Computed values

SiO2 on (001)-oriented Si, Si atom (bonded to 3 O at 1.62 to 1.64 Å and 1 Si at 2.57 Å; 1.3 Å from the defect's centre; 1.2 Å into the amorphous SiO2 from the interface) at an O vacancy (charge 0; 0.5 Å into the amorphous SiO2 from the interface) in a stack; r2SCAN ΔSCF on HSE06 geometries (remark: atoms' shifts narrowly missed their lab check; one small model of the interface; the frozen core made Si's shifts 12% too large in test molecules; includes this model's interface dipole); Si 2p CLS vs. the average BE inside defect-free Si: 2.89 eV